EAM (force field) gives orthorhombic AgAl₃Au₅Zr₃ (space group Imm2) a lowest optical phonon frequency at Γ (imaginary shown as negative) of 10.02 cm⁻¹.
DFT (LDA) predicts that cubic AlIrMnTa (space group F4̄3m) has a lowest optical phonon frequency at Γ (imaginary shown as negative) of 173.6 cm⁻¹.
DFT (r2SCAN) predicts that Na2In2TeSe3 (space group C2) has a lowest optical phonon frequency at Γ (imaginary shown as negative) of 46.65 cm⁻¹.
DFT-PBEsol predicts that CGaV₂ MAX phase (+3% biaxial strain in the (0001) plane, other dimensions held) has a lowest optical phonon frequency at Γ (imaginary shown as negative) of 91.39 cm⁻¹.
optB86b-vdW gives fluorite-type PtSn₂ a lowest optical phonon frequency at Γ (imaginary shown as negative) of 126.7 cm⁻¹.
DFT (r2SCAN) gives Ga2AlN3 (space group I-4m2) (-1.6% uniaxial strain along [110]) a lowest optical phonon frequency at Γ (imaginary shown as negative) of 176.9 cm⁻¹, an average lattice thermal conductivity at 300 K of 126.8 W m⁻¹ K⁻¹, a lattice thermal conductivity κ_⊥ (normal to c) at 300 K of 145.9 W m⁻¹ K⁻¹ and an average κ_L at 300 K (isotopically pure) of 139.6 W m⁻¹ K⁻¹.
MACE-MPA-0 (machine-learned potential) gives monoclinic KLiO₂Pd (space group C2/m) a lowest optical phonon frequency at Γ (imaginary shown as negative) of -75.58 cm⁻¹.
DFT-PBEsol predicts that tetragonal Co₂Ge₂Lu (space group I4/mmm) has a lowest optical phonon frequency at Γ (imaginary shown as negative) of 106.3 cm⁻¹.